Formula & Symmetry & System & Functional & Remark & Result \\
\hline
gaseous ZnMe(NEtMe) & - & name: (ethylmethylamido)(methyl)zinc & binary-encounter-Bethe (BEB) theory on Hartree-Fock orbitals with an ωB97M-V threshold & not checked against measurements & total electron ionization (EI) cross-section maximum 16.4 Å²; electron energy at the ionization cross section maximum 77 eV \\
pair of neutral Li and Al atoms in vacuum & - & lowest electronic state found, relative to the separate atoms & scalar-relativistic PBE0 & not checked against measurements & two-body interaction energy at 0.6 Å separation 88.57 eV; two-body interaction energy at 0.7 Å separation 53.98 eV; two-body interaction energy at 0.8 Å separation 34.31 eV; two-body interaction energy at 0.9 Å separation 22.84 eV; two-body interaction energy at 1 Å separation 15.88 eV; two-body interaction energy at 1.1 Å separation 11.44 eV \\
one F atom replacing one O atom in a-InGaZnO$_{4}$ at a reduced density of 5.24 g/cm³ & - & at an O site originally bonded to Zn at 2.00 Å, In at 2.04 Å, In at 2.05 Å & r²SCAN & a learned potential made the glass; not checked against measurements; one site in one model & V_O filling energy per ½F$_{2}$ (charge 0 vacant, +1 occupied, ε$_{F}$ at the CBM, negative if energy is released) -4.28 eV; V_O filling energy per ½F$_{2}$ (charge +2 vacant, +1 occupied, ε$_{F}$ at the CBM, negative if energy is released) -4.10 eV \\
gaseous HfCl3(NH3) & - & name: amminetrichlorohafnium & B2GP-PLYP-D3(BJ)//ωB97X-D3(BJ) & not checked against measurements & first vertical ionization energy 6.79 eV; adiabatic ionisation potential (AIP) 5.79 eV; vertical electron affinity 0.74 eV; adiabatic electron affinity EA_ad 1.00 eV; anion vertical electron detachment energy (VEDE) 1.25 eV \\
polar Pca2₁ Hf$_{0.5}$Zr$_{0.5}$O$_{2}$ containing Ba on 3.12% of cation sites together with compensating O-site vacancies on 1.56% of O sites & - & (001) film at -2% biaxial strain, one quasi-random Zr16Hf15BaO63 cell, single domain, axis 1 the long one and 3 along the polarization as counted from fluorite & LDA & not checked against measurements; functionals disagree widely & piezoelectric stress coefficient e$_{33}$ -1.21 C/m2 \\
Hf & P6$_{3}$/mmc & diffusion of interstitial oxygen, in the fastest direction, nearly isotropic, under 1 bar each of H2O and H2, as if the solution stayed dilute and no compound formed & PBEsol + harmonic transition-state theory on rescaled r²SCAN geometries and vibrations & the same calculation in r2SCAN missed its lab check on diffusivities; beyond the dilute limit, so only a formal value & log₁₀[Φ/(atoms m⁻¹ s⁻¹)] at 100 °C 34.6; log₁₀[Φ/(atoms m⁻¹ s⁻¹)] at 400 °C 28.3; log₁₀[Φ/(atoms m⁻¹ s⁻¹)] at 800 °C 25.5 \\
a shorted capacitor of wurtzite Ga0.67Sc0.33N (0001) between N-ended TaN(111) electrodes & - & 8 cation planes thick, ordered alloy with zigzag chains of the rarer cation, rock-salt TaN strained to fit the film, abrupt single-domain model & PBEsol with a finer k-mesh on r²SCAN+rVV10 geometries & the same calculation in r2SCAN+rVV10 missed its lab check; the electrode is strained by up to 6.5%; an electrode reconstructed; includes any change in the interface's bonding & change in electron barrier height on polarisation reversal (pointing away from the electrode minus towards it) 0.34 eV \\
initially bare wurtzite-structure ZnO(10$\bar{1}$0) in which each of 1.5 O per nm² has been replaced by 2 Br & - & 1.34 nm² cell & r²SCAN+rVV10 & - & number of severed backbonds in the slab cell 0.0 \\
gaseous RhF6⁺ & - & singlet, in loosely held pieces, cation of: rhodium hexafluoride & ωB97X-D3(BJ) & - & zero point energy (ZPE) 0.357 eV; lowest harmonic vibrational wavenumber 42 cm⁻¹; highest harmonic vibrational frequency 1081 cm⁻¹ \\
an As dangling bond (backed by two Ga) near the interface of Al2O3 on As-terminated GaAs(001) & - & 0.7 Å into the GaAs from interface 1, the upper As-terminated (001) face of GaAs against Al2O3, total charge +1, reaction: As-H + H in a bond of the channel → bare As + H2 & HISS + transition-state theory with a kT/h prefactor & one path at one site in one model; the bonds that change differ from those named; an end point may not be fully relaxed; more than one step, with one saddle converged; not checked against measurements & common logarithm of the zero-point-corrected back-reaction rate in s⁻¹ at 125 °C -7.6; common logarithm of the zero-point-corrected back-reaction rate in s⁻¹ at 400 °C 1.0 \\
corundum (Al$_{2}$O$_{3}$) & - & hydrogen-hydrogen pair ($\mathrm{H_{i}}$–$\mathrm{H_{i}}$), charge +1, spin 1/2, about C1 symmetry, nucleus: Al with 6 O at 1.90 to 1.93 Å and 1 H at 1.98 Å, 1.98 Å from the atom with the most spin & PBEsol on HSE06 geometries & this charge is never the stable one; the isotropic part lacks core polarization & a$_{iso}$(²⁷Al) -13.4 MHz; axial hyperfine coupling constant b of ²⁷Al with A∥ = a + 2b 1.38 MHz \\
pair of neutral Mn and Pd atoms in vacuum & - & lowest electronic state found, relative to the separate atoms & scalar-relativistic r²SCAN & not checked against measurements & two-body interaction energy at 0.6 Å separation 1010.0 eV; two-body interaction energy at 0.7 Å separation 551.2 eV; two-body interaction energy at 0.8 Å separation 315.6 eV; two-body interaction energy at 0.9 Å separation 188.4 eV; two-body interaction energy at 1 Å separation 115.5 eV; two-body interaction energy at 1.1 Å separation 71.27 eV \\
Ir(PF3)3 adsorbed on Ir(111) & - & - & rev-vdW-DF2 & some starts fell apart, so it may be short-lived & total net Bader charge summed over the adsorbate atoms 0.14 e; ΔΦ upon adsorption (1 adsorbate per 1.61 nm²) -0.25 eV; highest adsorbate normal-mode frequency (harmonic approximation) 870 cm⁻¹ \\
Cd-substituted m-phase Hf$_{0.5}$Zr$_{0.5}$O$_{2}$ (P21/c) with a Cd cation fraction of 6.25% and a compensating O-vacancy fraction of 3.12% & - & stress-free, one quasi-random Hf15Zr15Cd2O62 cell & GGA-PBEsol & not checked against measurements & mean optical dielectric constant 5.07 \\
the gas-phase reaction YCp2(NCO) → YCp2 + NCO & - & - & CCSD(T)//PBE0-D3(BJ) & not checked against measurements; the program warned about an electronic state & bond strength as the dissociation enthalpy at T = 298 K 533.7 kJ mol⁻¹ \\
Cu atom adsorbed on the Al/Cu-terminated C2/m-CuAl(20$\bar{1}$) surface & - & top atoms shifted to the lowest form found in the cut's own cell, cell with β = 125° & PBEsol + transition-state theory with r²SCAN vibrations & the same calculation in r2SCAN missed its lab check on pure metals' adatoms; this form of the face wouldn't be stable in equilibrium & log10 D of the defect itself, not weighted by its concentration, in cm²/s at 300 °C along [0$\bar{1}$0] -8.0; base-10 logarithm of the surface mass-transport coefficient δD in cm³ s⁻¹ in the [0$\bar{1}$0] direction at 100 °C, stoichiometric material -27.8; base-10 logarithm of the surface mass-transport coefficient δD in cm³ s⁻¹ in the [0$\bar{1}$0] direction at 300 °C, stoichiometric material -21.7; base-10 logarithm of the surface mass-transport coefficient δD in cm³ s⁻¹ in the [0$\bar{1}$0] direction at 400 °C, stoichiometric material -20.0 \\
pristine TiN (100) facet & - & surface Ti atom (bonded to 5 N, and to Sn of the adsorbate; 0.1 Å below the adsorbate-free surface's top heavy atom) beside reacted Sn(NMe2)4 (split into C6H18N3Sn (on Ti) and C2H6N (on Ti)), coverage 0.86 per nm² & r²SCAN ΔSCF on r²SCAN+rVV10 geometries & its lab check passed, but had no case like this; other products may be lower & Ti 2p3/2 binding energy shift relative to the substrate peak -0.03 eV; Ti 2p3/2 BE shift from the substrate line (initial-state part only) -0.05 eV; core-hole screening contribution to the Ti 2p3/2 BE shift relative to the substrate signal 0.02 eV \\
methylated amorphous SiO2 (a model of SiOCH), with 2.8 Si-CH3 and 1.4 OH per nm², carrying the product of O-H* + Ru(tmm)(CO)3 → O-Ru(CO)3(tmm·H)* & - & reaction Ru(CO)3(tmm·H)* + H2 → RuH(CO)3* + tmm·H2, 1.45 nm² cell, gas at 10 Pa & transition-state theory on HSE06-D3(BJ)//r²SCAN+rVV10 & not checked against measurements; one patch of a glass that a learned potential made; the precursor's own reaction is doubtful; the slab may have a lower form & Arrhenius activation energy for reaction from the adsorbed state (250 °C) 1.09 eV; log10 of the forward rate constant from the adsorbed state (s⁻¹) at 250 °C -0.2; decadic logarithm of the reverse reaction rate constant, k in s⁻¹, at 250 °C -3.6; Arrhenius activation energy for desorption of the gaseous product at 250 °C 1.26 eV; log10 of the rate coefficient for desorption of the gaseous product in s⁻¹ at 250 °C 5.4; log10 of the reactive sticking probability at 250 °C -12.9 \\
h-BN & P63/mmc & Au on B's site & G₀W₀@r²SCAN + r²SCAN+rVV10 relaxation energies & spin-orbit coupling matters here, and is left out; less sure for a partly filled d or f shell; the host's gap may be too narrow; not converged with the cell's size; not checked against measurements & (2-/-) charge transition level above the VBM 4.12 eV \\
gaseous RhHF5 & - & - & PBE0-D3(BJ)//ωB97X-D3(BJ) & the doublet is spin-contaminated, so the true gap may be twice this; a species has a lower, rearranged form & energy of the doublet relative to the quartet 57.0 kJ/mol \\
the aqueous equilibrium [Y(H2O)8]³⁺ + NH2OH ⇌ [Y(NH2OH)(H2O)7]³⁺ + H2O & - & ligand, in any protonation state: hydroxylamine & PBE0-D3(BJ)/SMD//B3LYP-D4 with no outer waters & the same calculation in ωB97M-V/SMD missed its lab check; the method's mean absolute error on like measurements is 8.8 log units & base-10 logarithm of the binding constant K at 25 °C 1.1 \\
gas-phase dissociative ionization e⁻ + nBuSH → nBu⁺ (rearranged) + SH + 2 e⁻ & - & parent molecule: 1-butanethiol & ωB97M-V//ωB97X-D3(BJ) & not checked against measurements & thermochemical threshold at 0 K 10.10 eV \\
reaction OSiO(a) → SiO(a) + O(a) on RhSi(011) in the MnP structure with Si termination (axes b < a < c) & - & - & RPBE//rev-vdW-DF2 & not checked against measurements & ΔE of reaction with adsorbates at infinite separation 1.22 eV \\
CH$_{2}$C(O)NC* + O* → CHC(O)NC* + OH* step on the (10$\bar{1}$5) surface of Ru & - & - & RPBE//rev-vdW-DF2 & - & activation energy E$_{a}$ (reference: reactants adsorbed separately) 1.86 eV \\
monolayer GaSe on a polar monolayer of α-In2Se3-type Ga2Se3 & - & 1×1 on 1×1 cells, the polar layer strained to fit, the polar layer's dipole towards GaSe, which lies on its fourfold side & r²SCAN+rVV10 & not checked against measurements & valence band edge relative to the vacuum level above the top surface (at 0.28 of the distance from Γ to M) -5.030 eV; VBM weight on layer 1 from the bottom 100 %; VBM weight on layer 2 from the bottom 0.00 %; conduction band minimum at Γ relative to the top vacuum level -3.707 eV; layer-resolved CBM weight (layer 1, numbered bottom to top) 44 %; layer-resolved CBM weight (layer 2, numbered bottom to top) 56 % \\
dissociation of Ta(NH$_{2}$)Br$_{2}$* into Ta(NH$_{2}$)Br* and Br* on N-terminated ε-TaN(10$\bar{1}$1) & - & - & optB88-vdW//rev-vdW-DF2 & the same calculation in rev-vdW-DF2 missed its lab check & intrinsic activation energy of the surface step, from the adsorbed reactant 0.09 eV \\
wurtzite GaN with Zn on 8.33% of the cation sites and Si on 8.33% of the cation sites & - & (0001) film at -2% biaxial strain, one quasi-random Ga40Zn4Si4N48 cell & r²SCAN & not checked against measurements & lattice parameter a 3.106 Å; lattice constant c 5.219 Å \\
gas-phase reaction In(iBu)3 → In(iBu)2 + iBu & - & - & ωB97M(2)//PBE0-D3(BJ) & not checked against measurements & bond strength as the dissociation enthalpy at T = 298 K 257.4 kJ mol⁻¹ \\
pair of neutral Sr and Zr atoms in vacuum & - & lowest electronic state found, the interaction energy over the bare nuclei's repulsion & scalar-relativistic r²SCAN & not checked against measurements; r2SCAN's free Zr atom has a configuration that isn't the lowest in CCSD(T) & V(r)/[Z₁Z₂e²/(4πε₀r)] at a separation of 1.1 Å 0.00684; V(r)/[Z₁Z₂e²/(4πε₀r)] at a separation of 1.2 Å 0.00499; V(r)/[Z₁Z₂e²/(4πε₀r)] at a separation of 1.3 Å 0.00360; V(r)/[Z₁Z₂e²/(4πε₀r)] at a separation of 1.4 Å 0.00260; V(r)/[Z₁Z₂e²/(4πε₀r)] at a separation of 1.5 Å 0.00187; V(r)/[Z₁Z₂e²/(4πε₀r)] at a separation of 1.6 Å 0.00133 \\
OH-terminated amorphous HfO$_{2}$ (6.7 OH nm⁻²) & - & reaction [C6H5N]H* + HfCp(NMe2)3 → [C6H5N]Hf(C5H5)(NMe2)2* + HNMe2 (HfCp(NMe2)3 = (cyclopentadienyl)tris(dimethylamido)hafnium) at a full inhibitor layer of aniline (bound by aniline + OH* → C6H6N* + H2O; 4.2 per nm²), less one molecule per cell,, 1.19 nm² cell & r²SCAN+rVV10 & not checked against measurements; an unconfirmed saddle; one patch of a glass that a learned potential made & ΔE‡ relative to the separated reactants 0.90 eV; reaction barrier from the adsorbed state 1.71 eV \\
H/Si(111) (initially one H atop each surface Si) with 2.6 × 10¹⁴ cm⁻² of the H replaced by Cl & - & recoil ejection of SiCl from the surface, kick along the outward normal to the group SiCl as a whole, which has 3 Si-Si bonds to the surface and whose Si lies 2.08 Å below the highest atom, 1.15 nm² cell at 0 K & HSE06 on r²SCAN geometries & the same calculation in r2SCAN missed its lab check on differences between elements' cohesive energies & unrelaxed removal energy of neutral SiCl (all atoms fixed) 6.41 eV \\
wurtzite GaN & - & vacancy-indium pair (VN–InGa), net spin 0 μB at charge +1 and 1 μB at charge 0 & HSE06 & from an extrapolated curve; such values missed their lab check & reorganisation energy λ for q = 0, starting at the q = +1 equilibrium geometry 0.65 eV; mean number of phonons emitted (Huang–Rhys factor) on relaxing in charge state 0 from the charge +1 geometry 21 \\